As substituting for Te (site 2 of 2) in Ag2ZnSnSTe3 (space group Cm) (1 in 12) was studied in r²SCAN, where its a-axis lattice constant equals 8.334 Å, its b lattice parameter equals 8.662 Å, its unit cell dimension c equals 7.657 Å, its mean dopant-site bond length (CN = 4) equals 2.530 Å and its per-atom volume change ΔV/V_0 equals -1.793 %.